Calculated properties

ωB97X-D3(BJ) predicts that gaseous La(SH)3⁻ (doublet, anion of: tris(sulfanyl)lanthanum) has a Hirshfeld charge on the La atom of 0.23 e, a least positive Hirshfeld charge on one sulfanyl ligand of -0.41 e, a most positive Hirshfeld charge on one sulfanyl ligand of -0.40 e, a Hirshfeld spin population on the La atom of 0.89, a lowest Hirshfeld spin population on one sulfanyl ligand of 0.02 and a highest Hirshfeld spin population on one sulfanyl ligand of 0.05.
ωB97X-D3(BJ) gives gaseous La(SH)3⁺ (doublet, cation of: tris(sulfanyl)lanthanum) a Hirshfeld charge on the La atom of 1.08 e, a least positive Hirshfeld charge on one sulfanyl ligand of -0.14 e, a most positive Hirshfeld charge on one sulfanyl ligand of 0.03 e, a Hirshfeld spin population on the La atom of 0.01, a lowest Hirshfeld spin population on one sulfanyl ligand of 0.00 and a highest Hirshfeld spin population on one sulfanyl ligand of 0.48.
ωB97X-D3(BJ) predicts that gaseous LaCl2(SMe)⁺ (doublet, rearranged, cation of: dichloro(methanethiolato)lanthanum) has a Hirshfeld charge on the La atom of 1.10 e, a Hirshfeld charge on each Cl atom of -0.23 e, a Hirshfeld spin population on the La atom of 0.03 and a Hirshfeld spin population on each Cl atom of 0.01.
ωB97X-D3(BJ) gives gaseous La(iPr-fmd) (name: (N,N'-diisopropylformamidinato)lanthanum) (remark: a ground state's spin is unsure) a Hirshfeld charge on the La atom of 0.18 e and a Hirshfeld charge on the N,N'-diisopropylformamidinato ligand of -0.18 e.
ωB97X-D3(BJ) predicts that gaseous LaCl3(NCMe) (name: (acetonitrile)trichlorolanthanum) has a Hirshfeld charge on the La atom of 0.79 e, a Hirshfeld charge on each Cl atom of -0.35 e and a Hirshfeld charge on the acetonitrile ligand of 0.27 e.
ωB97X-D3(BJ) gives gaseous La(iPrCp)⁻ (doublet, anion of: (isopropylcyclopentadienyl)lanthanum) a Hirshfeld charge on the La atom of -0.47 e, a Hirshfeld charge on the isopropylcyclopentadienyl ligand of -0.53 e, a Hirshfeld spin population on the La atom of 0.79 and a Hirshfeld spin population on the isopropylcyclopentadienyl ligand of 0.21.
ωB97X-D3(BJ) predicts that gaseous La(OMe)3⁺ (doublet, cation of: trimethoxolanthanum) has a Hirshfeld charge on the La atom of 1.20 e, a least positive Hirshfeld charge on one methoxo ligand of -0.24 e, a most positive Hirshfeld charge on one methoxo ligand of 0.28 e, a Hirshfeld spin population on the La atom of 0.01, a lowest Hirshfeld spin population on one methoxo ligand of 0.01 and a highest Hirshfeld spin population on one methoxo ligand of 0.97.
ωB97X-D3(BJ) gives gaseous LaCl2(NEtMe)⁺ (doublet, cation of: dichloro(ethylmethylamido)lanthanum) a Hirshfeld charge on the La atom of 1.02 e, a Hirshfeld charge on each Cl atom of -0.25 e, a Hirshfeld charge on the ethylmethylamido ligand of 0.49 e, a Hirshfeld spin population on the La atom of 0.03, a Hirshfeld spin population on each Cl atom of 0.00 and a Hirshfeld spin population on the ethylmethylamido ligand of 0.96.